DFT results

neutral hydrolysis of the Si-O bond in the silicon oxynitride cluster model Si(OSiH3)2(NH2)-OSiH3 in water, 3 further explicit waters, in pure water, associative path by LC-ωPBE-D3(BJ)/SMD//B3LYP-D4 (remark: this method missed its lab check; the change with temperature is unreliable) => log10 of the Eyring rate per bond in s⁻¹ (80 °C, in pure water) -0.7, log10 of the Eyring rate per bond in s⁻¹ (160 °C, in pure water) -0.2
oxidation of the Si-Si linkage in SiH2(SiH3)-SiH3 (a molecular model of silicon) in aqueous media with H2O2 as the oxidant, 3 further explicit waters, etchant at 1 mol/L, multistep oxidation by DLPNO-CCSD(T)/CBS//B3LYP-D4 plus ωB97M-V/SMD solvation (remark: this method missed its lab check; the change with temperature is unreliable) => log10 of the Eyring rate per bond in s⁻¹ (80 °C, 1 mol/L of etchant) -9.5
the aqueous oxidation of the Si-H bond of Si(SiH3)(NH2)(OH)-H (a cluster model of silicon with nitrogen) by HO2⁻, 3 further explicit waters, etchant at 1 mol/L, multistep oxidation by ωB97M-V/C-PCM//B3LYP-D4 (remark: this method missed its lab check; the change with temperature is unreliable; probably overstates the barrier, as another protonated group would leave first; probably too high, as this functional overestimates saddles with a long O-O bond) => log10 of the Eyring rate per bond in s⁻¹ (80 °C, 1 mol/L of etchant) 4.9
neutral Sn–O bond hydrolysis in Sn(OH)3–OSn(OH)3 (SnO2 cluster model) in water, 3 further explicit waters, in pure water, hydrolysis by LC-ωPBE-D3(BJ)/SMD//B3LYP-D4 (remark: this method missed its lab check; the change with temperature is unreliable; the metal has fewer neighbors than in many solids, so may react far more easily than its film; the metal may hold too few waters; ωB97M-V's barriers on metals are below measured ones; forms with a further bridge, which can be much lower, were left out) => log10 of the Eyring rate per bond in s⁻¹ (80 °C, in pure water) 6.1, log10 of the Eyring rate per bond in s⁻¹ (160 °C, in pure water) 7.3
aqueous Ge–Ge bond scission in the Ge model cluster Ge(GeH3)2F–GeH3 by HF, 3 further explicit waters, etchant at 1 mol/L, direct path with no adduct by ωB97M-V/C-PCM//B3LYP-D4 (remark: this method missed its lab check; the change with temperature is unreliable; ωB97M-V's barriers for Ge and SiGe are far above those from measured etch rates) => log10 of the Eyring rate per bond in s⁻¹ (80 °C, 1 mol/L of etchant) -13.2
Si-F acid hydrolysis of Si(SiH3)3-F with H3O⁺ (halogen-etched Si cluster model, aqueous), no further explicit waters, etchant at 1 mol/L, direct path with no adduct by r²SCAN-D4/SMD//B3LYP-D4 (remark: this method missed its lab check; the change with temperature is unreliable; with so few waters the separated reactants lie too high, so the etchant seems too reactive) => log10 of the Eyring rate per bond in s⁻¹ (80 °C, 1 mol/L of etchant) -15.6, log10 of the Eyring rate per bond in s⁻¹ (160 °C, 1 mol/L of etchant) -11.3
aqueous cleavage of the Ge-H bond of GeH(GeH3)2-H (a cluster model of germanium) by water (helped by F⁻), 3 further explicit waters, etchant at 1 mol/L, direct path with no adduct by ωB97M-V/C-PCM//B3LYP-D4 (remark: this method missed its lab check; the change with temperature is unreliable; ωB97M-V's barriers for Ge and SiGe are far above those from measured etch rates) => log10 of the Eyring rate per bond in s⁻¹ (80 °C, 1 mol/L of etchant) -11.8
aqueous reaction of HF plus H3O⁺ with B(OH)2-OSi(OH)3 (a cluster representing borosilicate glass) that breaks the B-O bond, 3 further explicit waters, etchant at 1 mol/L, its parts already together, associative path by LC-ωPBE-D3(BJ)/SMD//B3LYP-D4 (remark: this method missed its lab check; the change with temperature is unreliable) => log10 of the Eyring rate per bond in s⁻¹ (80 °C, 1 mol/L of preassociated etchant) 3.7
Si–O scission by 2 HF(aq) in the Si(OH)F2-OSiH3 cluster representing SiO2, 3 further explicit waters, etchant at 1 mol/L, its parts already together, associative path by ωB97M-V/C-PCM//B3LYP-D4 (remark: this method missed its lab check; the change with temperature is unreliable) => log10 of the Eyring rate per bond in s⁻¹ (80 °C, 1 mol/L of preassociated etchant) 3.9
rupture of the Si–O bond of Si(OH)3-OB(OH)2 (a molecular model of borosilicate glass) by the HF2⁻ anion in water, 3 further explicit waters, etchant at 1 mol/L, associative path by LC-ωPBE-D3(BJ)/SMD//B3LYP-D4 (remark: this method missed its lab check; the change with temperature is unreliable) => log10 of the Eyring rate per bond in s⁻¹ (80 °C, 1 mol/L of etchant) 4.6
Si–Si bond scission by HF2⁻ in water for the silicon model cluster Si(OH)3–SiH3, 1 further explicit water, etchant at 1 mol/L, associative path by DLPNO-CCSD(T)/CBS//B3LYP-D4 plus ωB97M-V/SMD solvation (remark: this method missed its lab check; the change with temperature is unreliable; with so few waters the separated reactants lie too high, so the etchant seems too reactive) => log10 of the Eyring rate per bond in s⁻¹ (80 °C, 1 mol/L of etchant) 4.0
oxidation of the Ge–Si bond in the SiGe cluster model GeH(GeH3)(SiH3)-SiH3 by H2O2 in aqueous solution, 3 further explicit waters, etchant at 1 mol/L, multistep oxidation by PBE0-D3(BJ)/SMD//B3LYP-D4 (remark: this method missed its lab check; the change with temperature is unreliable; ωB97M-V's barriers for Ge and SiGe are far above those from measured etch rates) => log10 of the Eyring rate per bond in s⁻¹ (80 °C, 1 mol/L of etchant) -6.9
aqueous cleavage of the Ge-O bond of GeH(GeH3)2-OH (a cluster model of germanium) by HF2⁻, 3 further explicit waters, etchant at 1 mol/L, associative path by r²SCAN-D4/SMD//B3LYP-D4 (remark: this method missed its lab check; the change with temperature is unreliable) => log10 of the Eyring rate per bond in s⁻¹ (80 °C, 1 mol/L of etchant) 5.4
aqueous silicon–hydrogen bond oxidation in the Si(SiH3)2F–H cluster model of Si with HO2⁻ as the oxidant, 3 further explicit waters, etchant at 1 mol/L, multistep oxidation by LC-ωPBE-D3(BJ)/SMD//B3LYP-D4 (remark: this method missed its lab check; the change with temperature is unreliable) => log10 of the Eyring rate per bond in s⁻¹ (80 °C, 1 mol/L of etchant) 0.3
ring opening of SiF2O(SiH2O) (a cluster model for strained SiO2) by HF in water at the Si–O bond of SiF2-O, 3 further explicit waters, etchant at 1 mol/L, associative path by r²SCAN-D4/SMD//B3LYP-D4 (remark: this method missed its lab check; the change with temperature is unreliable; rough, as its top isn't a saddle) => log10 of the Eyring rate per bond in s⁻¹ (80 °C, 1 mol/L of etchant) 7.1
the aqueous cleavage of the Si-Si bond of Si(SiH3)(PH2)(OH)-SiH3 (a cluster model of silicon with phosphorus) by OH⁻, 3 further explicit waters, etchant at 1 mol/L, associative path by PBE0-D3(BJ)/SMD//B3LYP-D4 (remark: this method missed its lab check; the change with temperature is unreliable) => log10 of the Eyring rate per bond in s⁻¹ (80 °C, 1 mol/L of etchant) 2.8